Calculated properties

Ta diffusion along the Σ5 (210)[001] symmetric tilt grain boundary in bcc Mo by r²SCAN (remark: this method missed its lab check) → migration barrier of the Ta interstitial or interstitialcy (along [001]) 1.33 eV